Computed values

| formula | system | theory | excess energy per unit surface area vs. the bulk and free H2 molecules [J m-2] |
|---|---|---|---|
| (11-20)-oriented wurtzite SiGe surface | d_slab = 5.9 Å, hydrogen termination | SevenNet-l3i5 (machine-learned potential) | 0.261 |